DFT results

At the r²SCAN0 level, AlGeO3 [P-31m, No. 162] shows a calculated electronic band gap of 6.47 eV.
According to HSE, Be10Si3O16 [P-4, No. 81] has a calculated electronic band gap of 8.35 eV.